First-principles data

Na (Im3̄m, cubic) was studied in PBEsol, where its ρ_calc equals 1.063 g/cc, its mean nearest-neighbour (NN) spacing equals 3.599 Å, its a-axis length equals 4.156 Å and its average nearest-neighbor distance at the 8-coordinate Na site equals 3.599 Å. When it is measured, the density is 0.971 g/cm³ (cubic, 298 K) and a = 4.3 Å (298 K).
Within LDA, GeO₄Si (I4₁md, tetragonal) (remark: without LO-TO splitting) is found to have a highest phonon wavenumber at q = 0 (without LO–TO splitting) of 900 1/cm.
Within LDA, Cd2SSe (Amm2) (remark: doubtful: it includes the strain energy of another functional's geometry) is found to have a formation energy per atom of -0.40 eV per atom.
AlCo₂Ti (P4/mmm, tetragonal) was studied in PBE (remark: without LO-TO splitting), where its highest phonon wavenumber at q = 0 (without LO–TO splitting) equals 378 1/cm.
Within MACE-MPA-0 (machine-learned potential), BiINaY (P4/mmm, tetragonal) is found to have a lowest ω_opt(Γ) (< 0 if imaginary) of 47.03 1/cm.
Ba2TiTaO6 (P4/mmm) (-2.4% biaxial strain in the (100) plane) was studied in MACE-MPA-0 (machine-learned potential), where its ΔE vs. the undeformed cell equals 14.82 meV per atom and its mean in-plane stress σ∥ (positive = tensile) equals -7.599 GPa.
Ge2N2O (Cmc21) (+2% biaxial strain in the (100) plane) was studied in PBE, where its mean in-plane stress σ∥ (positive = tensile) equals 3.951 GPa.
Ba₃HfO₉Ti₂ (P4/mmm, tetragonal) was studied in PBEsol, where its calculated direct band gap equals 1.910 eV.
Within PBE, CoFeGa₂ (P4/mmm, tetragonal) (uniaxial strain ∥ [110]: -3.6%) is found to have a magnetic moment per atom of 0.11 μB/atom.
Rh2CdGe3 (Fmm2) was studied in AM05, where its density of electronic states g(E) within roughly 0.2 eV on either side of the Fermi level equals 0.428 states/eV per atom.
A 2D sheet of InSSbTe₂ was studied in HSE06@PBE, where its calculated direct band gap equals 1.377 eV.
Within PET-OMAD-S (machine-learned potential), RuIr (P-6m2) is found to have a formation energy per atom of -0.02 eV per atom.
N₂VW (R3̄m, rhombohedral) (in the TiWN₂ lattice) was studied in LAK, where its calculated band gap Eg equals 0.00 eV.
Al₂Cs₂O₃S (R3̄m, rhombohedral) (biaxially strained by +1.5% in the (0001) plane) was studied in GLLB-SC, where its electron band mass equals 0.39 mₑ.
Within PBEsol, TiMoSi4 (Amm2) (remark: doubtful: it includes the strain energy of another functional's geometry) is found to have a formation energy per atom of -0.44 eV per atom.
Within r2SCAN, BaZrTe6 (Amm2) (-3% biaxial strain in the (001) plane) is found to have a density of electronic states g(E) within roughly 0.2 eV on either side of the Fermi level of 0.279 states/eV per atom.
Within PBEsol, In2Cu (Fm-3m) is found to have an elastic constant C44 of 32.83 GPa, a Poisson's ratio (Hill) of 0.303, a longitudinal sound velocity vl (polycrystalline) of 3.784 km/s, an aggregate shear-wave velocity VS of 2.010 km/s and a Debye temperature ΘD from the average sound velocity of 244.5 K.
Within MACE-MPA-0 (machine-learned potential), Cu₂O₄Si (I4₁/amd, tetragonal) (remark: doubtful: it relaxed to a cell whose proportions differ from the given one's by over 8%) is found to have a bulk modulus B0 of 88 GPa.
zinc-blende SiSn was studied in GFN1-xTB (tight binding), where its mean atomic volume equals 27.5 Å3/atom.
Within PBE+D3(BJ), S₃Se₅Sn₄ (Cm, monoclinic) (Cm configuration, 46% heteroatomic pairs) is found to have a formation energy per atom of -0.43 eV per atom.
Within WC, a 2D sheet of I₂Mn (in the CrI₂ lattice) is found to have a magnetic moment per atom of 1.67 μB/atom.
Ca₂NbO₆Ti (P4/mmm, tetragonal) was studied in MACE-MPA-0 (machine-learned potential), where its formation energy per atom equals -3.02 eV per atom.
Br₂LiO₈Rb (R3m, rhombohedral) was studied in HSE06@PBE, where its calculated band gap Eg equals 4.64 eV.
O₂V (P4₂/mnm, tetragonal) (in the SnO₂ lattice) was studied in WC, where its magnetic moment per atom equals 0.33 μB/atom.
Within PBEsol, Ge₃Ni₂Pd₂Si (Pm, monoclinic) is found to have a mean atomic volume of 14.2 Å3/atom.
GeNi₂Si (Pmn2₁, orthorhombic) (biaxially strained by +1% in the (010) plane) was studied in PBEsol, where its density of electronic states g(E) within roughly 0.2 eV on either side of the Fermi level equals 0.272 states/eV per atom, its ΔE vs. the undeformed cell equals 2.021 meV per atom and its mean in-plane stress σ∥ (positive = tensile) equals 2.467 GPa.
Within MACE-MPA-0 (machine-learned potential), FeRe2CSn (P4/mmm) (remark: not the ground state) is found to have a lowest ω_opt(Γ) (< 0 if imaginary) of 17.74 1/cm.
PtTaZnZr (P4mm, tetragonal) was studied in r2SCAN, where its density of electronic states g(E) within roughly 0.2 eV on either side of the Fermi level equals 0.841 states/eV per atom and its mean Fermi velocity ⟨vF⟩ equals 4.162 10⁵ m/s.
Within PET-OMat-S (machine-learned potential), AsBeLi (P4/nmm, tetragonal) (uniaxial strain ∥ [100]: -1%) is found to have a lowest ω_opt(Γ) (< 0 if imaginary) of 119.8 1/cm.
Within MACE-MPA-0 (machine-learned potential), Co₂CuMnNi₂Pt₂ (P4/mmm, tetragonal) is found to have an elastic constant C44 of 112.5 GPa, a Poisson's ratio (Hill) of 0.300, a longitudinal sound velocity vl (polycrystalline) of 4.946 km/s, an aggregate shear-wave velocity VS of 2.644 km/s and a Debye temperature ΘD from the average sound velocity of 376.1 K.
Hf₃O₈Zr (Amm2, orthorhombic) (uniaxial strain ∥ [001]: +3%) was studied in HSE06@PBE, where its calculated band gap Eg equals 6.45 eV.
O₅SnW (Pmc2₁, orthorhombic) (biaxially strained by -0.8% in the (100) plane) was studied in PBE, where its electron band mass equals 0.73 mₑ.